First-principles data

r²SCAN+rVV10 run on orthorhombic (Pca2_1) HfO2(001) ferroelectric capacitor with W(110) electrodes at zero bias, 8 cation planes thick, bcc W strained to fit the film, abrupt single-domain model, polarization counted from cubic fluorite, with 1/2 O added and 1/2 H added for each outermost cation at its top interface, polarized away from the top interface, at the interface that the polarization points away from (remark: not checked against measurements) finished: areal density of contacts from the film's H to the electrode's W = 7.6 per nm², shortest length of contacts from the film's H to the electrode's W = 1.82 Å, mean length of contacts from the film's H to the electrode's W = 1.91 Å, areal density of contacts from the film's O to the electrode's W = 25.5 per nm², shortest length of contacts from the film's O to the electrode's W = 2.02 Å, mean length of contacts from the film's O to the electrode's W = 2.15 Å